Task: estimate the rev-vdW-DF2//r²SCAN+rVV10 result for the reaction MoO2Cl2 → MoO2Cl2* (between the inhibitors) at a full inhibitor layer of butanal (bound by butanal → C4H7O* + ½ H2; 5.9 per nm²) on clean Mo(110) surface (1.54 nm² periodic slab model) (remark: not checked against measurements; other bonds change too).
Answer: ΔE, separated reactants → adsorbed products -1.13 eV